First-principles data

crystal, symmetry, case, theory, remark, result, lab value
Al4SnO8, No. 12, "Cl_{O} (next to 4 Al), 1-in-24 replacement", PBEsol, -, unit-cell edge length a 11.83 Å; unit-cell parameter b 3.035 Å; unit cell dimension c 9.472 Å; avg. dopant–NN distance (4 neighbors) 2.432 Å; change in cell volume per atom 3.960 %, -
NbC, P63/mmc, -, r2SCAN, -, heat of formation -0.59 eV atom⁻¹, NbC (Fm-3m): formation enthalpy = -138.9 kJ/mol (298 K)
ZnSiN2 (11-20), No. 160, 9.2 Å thick, PBE, doubtful: it includes the strain energy of another functional's geometry, surface energy σ 0.91 J m-2, -
Fe4CoPt5, P4/mmm, "(110) surface, 5.7 Å film", PBEsol, -, net magnetization 1.62 μ_B/atom, -
WTe2, Pmn21, "neutral Te vacancy (site 3 of 4), 24-atom cell", PBE+D3(BJ), -, "near-Fermi-level density of states (DOS, window half-width ≈ 0.4 eV) 0.381 states/eV per atom", -
D011 NiAl3, -, -, MACE-MPA-0 (machine-learned potential), -, V/N 14.5 Å^3/atom, -
PtNiSi2, Pmn21, -, PBEsol, -, unit-cell edge length a 3.499 Å; unit-cell parameter b 5.340 Å; unit cell dimension c 5.755 Å; ρ_calc 9.572 g/cc; mean distance to the closest neighbouring atom 2.345 Å; smallest interatomic separation 2.341 Å, -
HfTiO4 (010), No. 18, 10.1 Å thick, r2SCAN, -, electron affinity (EA) 3.84 eV, -